When initially bare bixbyite Y2O3(111), after adsorbing 1.5 HBr per nm² (1.94 nm² cell) is calculated with r2SCAN+rVV10, the mean Bader charge before the modification (surface Y bonded to 1 Br of the added atoms) is 2.18 e, the mean Bader charge after the modification (surface Y bonded to 1 Br of the added atoms) is 2.21 e, the mean length of the intact back bonds to O before the modification (surface Y bonded to 1 Br of the added atoms) is 2.231 Å and the mean length of the intact back bonds to O after the modification (surface Y bonded to 1 Br of the added atoms) is 2.264 Å.
When diamond(100)-(2×1), with one H on each dimer atom, after adsorbing 2.0 O per nm² (1.01 nm² cell) is calculated with r2SCAN+rVV10 (remark: a rebuilt layer, which a real surface needn't reach), the mean Bader charge before the modification (surface C bonded to 1 O of the added atoms) is 0.01 e, the mean Bader charge after the modification (surface C bonded to 1 O of the added atoms) is 0.51 e, the mean length of the intact back bonds to C before the modification (surface C bonded to 1 O of the added atoms) is 1.550 Å and the mean length of the intact back bonds to C after the modification (surface C bonded to 1 O of the added atoms) is 1.550 Å.
We ran r2SCAN+rVV10 on O/H-Ge(111) (one H atop every surface Ge, 21.7 O per nm²) (1.25 nm^2 surface supercell) (remark: a rebuilt layer, which a real surface needn't reach) and found that its mean Bader charge before the modification (surface Ge bonded to 3 O of the added atoms) is 0.12 e, its mean Bader charge after the modification (surface Ge bonded to 3 O of the added atoms) is 1.85 e, its mean length of the intact back bonds to Ge before the modification (surface Ge bonded to 3 O of the added atoms) is 2.439 Å and its mean length of the intact back bonds to Ge after the modification (surface Ge bonded to 3 O of the added atoms) is 2.418 Å.
We ran r2SCAN+rVV10 on initially unpassivated InP(110) with bromine adsorbed to an areal density of 16.3 atoms/nm² (1.47 nm^2 surface supercell) (remark: a lower structure may exist; a rebuilt layer, which a real surface needn't reach) and found that its mean Bader charge before the modification (lifted surface In bonded to 3 Br of the added atoms) is 0.89 e, its mean Bader charge after the modification (lifted surface In bonded to 3 Br of the added atoms) is 1.28 e, its mean length of the intact back bonds to P before the modification (lifted surface In bonded to 3 Br of the added atoms) is 2.539 Å and its mean length of the intact back bonds to P after the modification (lifted surface In bonded to 3 Br of the added atoms) is 2.715 Å.
When the β-Si3N4(0001) surface bearing 6.0 OH and 6.0 NH per nm², with 2.7 HF per nm² adsorbed (1.50 nm^2 surface supercell) is calculated with r2SCAN+rVV10 (remark: a rebuilt layer, which a real surface needn't reach; the starting surface has a lower form), the mean Bader charge before the modification (lifted surface N bonded to 2 H of the added atoms) is -2.01 e and the mean Bader charge after the modification (lifted surface N bonded to 2 H of the added atoms) is -1.10 e.
When initially bare Rh(100), after adsorbing 3.5 I per nm² (1.15 nm² cell) is calculated with r2SCAN+rVV10 (remark: its electronic state is in doubt; r2SCAN+rVV10's magnetism here may be an artefact), the mean Bader charge before the modification (surface Rh bonded to 1 I of the added atoms) is -0.04 e, the mean Bader charge after the modification (surface Rh bonded to 1 I of the added atoms) is -0.01 e, the mean length of the intact back bonds to Rh before the modification (surface Rh bonded to 1 I of the added atoms) is 2.650 Å and the mean length of the intact back bonds to Rh after the modification (surface Rh bonded to 1 I of the added atoms) is 2.659 Å.
We ran r2SCAN+rVV10 on initially bare Mo(211), after adsorbing 16.5 S per nm² (0.97 nm² cell) (remark: a rebuilt layer, which a real surface needn't reach; r2SCAN+rVV10's magnetism here may be an artefact) and found that its mean Bader charge before the modification (surface Mo bonded to 1 S of the added atoms) is 0.08 e, its mean Bader charge after the modification (surface Mo bonded to 1 S of the added atoms) is 0.17 e, its mean length of the intact back bonds to Mo before the modification (surface Mo bonded to 1 S of the added atoms) is 2.731 Å and its mean length of the intact back bonds to Mo after the modification (surface Mo bonded to 1 S of the added atoms) is 2.755 Å.
When Si0.5Ge0.5(100)-(2×1) with one H on each dimer atom, after exchanging 0.8 H per nm² for F (1.23 nm^2 surface supercell) is calculated with r2SCAN+rVV10 (remark: one random arrangement of the alloy), the mean Bader charge before the modification (surface Si bonded to 1 F of the added atoms) is 0.96 e, the mean Bader charge after the modification (surface Si bonded to 1 F of the added atoms) is 1.13 e, the mean length of the intact back bonds to Ge before the modification (surface Si bonded to 1 F of the added atoms) is 2.407 Å and the mean length of the intact back bonds to Ge after the modification (surface Si bonded to 1 F of the added atoms) is 2.407 Å.
When a rearranged form of fluorinated α-Al2O3(1-102), with terminal F and bridging F, after replacing 1.6 O per nm² by 2 F each (1.22 nm^2 surface supercell) is calculated with r2SCAN+rVV10 (remark: a rebuilt layer, which a real surface needn't reach), the mean Bader charge before the modification (surface Al bonded to 1 F of the added atoms) is 2.60 e, the mean Bader charge after the modification (surface Al bonded to 1 F of the added atoms) is 2.62 e, the mean length of the intact back bonds to F, O before the modification (surface Al bonded to 1 F of the added atoms) is 1.877 Å and the mean length of the intact back bonds to F, O after the modification (surface Al bonded to 1 F of the added atoms) is 1.883 Å.
We ran r2SCAN+rVV10 on the initially bare Cu2O(111) surface at HBr coverage of 9.7 nm⁻² (1.24 nm^2 surface supercell) (remark: a rebuilt layer, which a real surface needn't reach) and found that its mean Bader charge before the modification (lifted surface Cu bonded to 3 Br of the added atoms) is 0.64 e and its mean Bader charge after the modification (lifted surface Cu bonded to 3 Br of the added atoms) is 0.47 e.
When initially bare hexagonal La2O3(0001) after adsorption of 11.6 HBr per nm² (1.20 nm^2 surface supercell) is calculated with r2SCAN+rVV10 (remark: a rebuilt layer, which a real surface needn't reach), the mean Bader charge before the modification (lifted surface La bonded to 2 Br of the added atoms) is 2.09 e, the mean Bader charge after the modification (lifted surface La bonded to 2 Br of the added atoms) is 2.19 e, the mean length of the intact back bonds to O before the modification (lifted surface La bonded to 2 Br of the added atoms) is 2.508 Å and the mean length of the intact back bonds to O after the modification (lifted surface La bonded to 2 Br of the added atoms) is 2.481 Å.
When GaN(10-10) whose top Ga and N atoms bear one F and one H respectively, with 3 F substituted for each of 3.0 N per nm² (0.99 nm^2 surface supercell) is calculated with r2SCAN+rVV10 (remark: a rebuilt layer, which a real surface needn't reach), the mean Bader charge before the modification (lifted surface Ga bonded to 3 F of the added atoms) is 1.69 e and the mean Bader charge after the modification (lifted surface Ga bonded to 3 F of the added atoms) is 2.18 e.
When initially clean rutile SnO2(110) with 4.7 adsorbed HBr molecules per nm² (1.29 nm^2 surface supercell) is calculated with r2SCAN+rVV10 (remark: sensitive to the slab's thickness), the mean Bader charge before the modification (surface Sn bonded to 1 Br of the added atoms) is 2.53 e, the mean Bader charge after the modification (surface Sn bonded to 1 Br of the added atoms) is 2.48 e, the mean length of the intact back bonds to O before the modification (surface Sn bonded to 1 Br of the added atoms) is 2.035 Å and the mean length of the intact back bonds to O after the modification (surface Sn bonded to 1 Br of the added atoms) is 2.072 Å.
We ran r2SCAN+rVV10 on initially clean Pd(111) after adsorption of 1.3 Cl atoms per nm² (0.79 nm^2 surface supercell) (remark: its electronic state is in doubt; r2SCAN+rVV10's magnetism here may be an artefact) and found that its mean Bader charge before the modification (surface Pd bonded to 1 Cl of the added atoms) is -0.04 e, its mean Bader charge after the modification (surface Pd bonded to 1 Cl of the added atoms) is 0.09 e, its mean length of the intact back bonds to Pd before the modification (surface Pd bonded to 1 Cl of the added atoms) is 2.754 Å and its mean length of the intact back bonds to Pd after the modification (surface Pd bonded to 1 Cl of the added atoms) is 2.775 Å.
When the clean rutile GeO2(110) surface after O → 2 Cl exchange at 5.6 O sites per nm² (1.07 nm^2 surface supercell) is calculated with r2SCAN+rVV10 (remark: a rebuilt layer, which a real surface needn't reach; sensitive to the slab's thickness), the mean Bader charge before the modification (surface Ge bonded to 1 Cl of the added atoms) is 2.56 e, the mean Bader charge after the modification (surface Ge bonded to 1 Cl of the added atoms) is 2.37 e, the mean length of the intact back bonds to O before the modification (surface Ge bonded to 1 Cl of the added atoms) is 1.977 Å and the mean length of the intact back bonds to O after the modification (surface Ge bonded to 1 Cl of the added atoms) is 1.757 Å.
When initially bare Au(111), after adsorbing 3.4 Cl per nm² (0.87 nm² cell) is calculated with r2SCAN+rVV10, the mean Bader charge before the modification (surface Au bonded to 1 Cl of the added atoms) is -0.03 e, the mean Bader charge after the modification (surface Au bonded to 1 Cl of the added atoms) is 0.10 e, the mean length of the intact back bonds to Au before the modification (surface Au bonded to 1 Cl of the added atoms) is 2.907 Å and the mean length of the intact back bonds to Au after the modification (surface Au bonded to 1 Cl of the added atoms) is 2.912 Å.
When initially unpassivated, dimerized silicon (100) in the buckled p(2×2) structure, after adsorbing 13.5 iodine atoms per nm² (1.18 nm^2 surface supercell) is calculated with r2SCAN+rVV10 (remark: a rebuilt layer, which a real surface needn't reach), the mean Bader charge before the modification (surface Si bonded to 1 I of the added atoms) is -0.13 e, the mean Bader charge after the modification (surface Si bonded to 1 I of the added atoms) is 0.32 e, the mean length of the intact back bonds to Si before the modification (surface Si bonded to 1 I of the added atoms) is 2.359 Å and the mean length of the intact back bonds to Si after the modification (surface Si bonded to 1 I of the added atoms) is 2.374 Å.
When initially unpassivated GaAs(110) with oxygen adsorbed to an areal density of 17.7 atoms/nm² (1.35 nm^2 surface supercell) is calculated with r2SCAN+rVV10 (remark: a rebuilt layer, which a real surface needn't reach), the mean Bader charge before the modification (lifted surface Ga bonded to 4 O of the added atoms) is 0.68 e and the mean Bader charge after the modification (lifted surface Ga bonded to 4 O of the added atoms) is 1.98 e.
When anatase TiO2(001) following replacement of oxygen by fluorine on the bare surface, 10.9 O/nm² removed and 2 F added per O (1.28 nm^2 surface supercell) is calculated with r2SCAN+rVV10 (remark: a rebuilt layer, which a real surface needn't reach; the starting surface has a lower form), the mean Bader charge before the modification (lifted surface Ti bonded to 6 F of the added atoms) is 2.29 e and the mean Bader charge after the modification (lifted surface Ti bonded to 6 F of the added atoms) is 2.48 e.
When the initially bare NiSi(010) surface (Pnma, shortest axis b) at an adsorbed S coverage of 7.1 nm⁻² (1.13 nm^2 surface supercell) is calculated with r2SCAN+rVV10 (remark: a rebuilt layer, which a real surface needn't reach; the starting surface has a lower form), the mean Bader charge before the modification (surface Si bonded to 2 S of the added atoms) is 0.29 e, the mean Bader charge after the modification (surface Si bonded to 2 S of the added atoms) is 1.34 e, the mean length of the intact back bonds to Ni, Si before the modification (surface Si bonded to 2 S of the added atoms) is 2.374 Å and the mean length of the intact back bonds to Ni, Si after the modification (surface Si bonded to 2 S of the added atoms) is 2.413 Å.
We ran r2SCAN+rVV10 on SrO-terminated tetragonal SrTiO3(001), initially clean, with 2.5 HF nm⁻² adsorbed (1.21 nm^2 surface supercell) and found that its mean Bader charge before the modification (surface O bonded to 1 H of the added atoms) is -1.39 e, its mean Bader charge after the modification (surface O bonded to 1 H of the added atoms) is -1.40 e, its mean length of the intact back bonds to Sr, Ti before the modification (surface O bonded to 1 H of the added atoms) is 2.528 Å and its mean length of the intact back bonds to Sr, Ti after the modification (surface O bonded to 1 H of the added atoms) is 2.601 Å.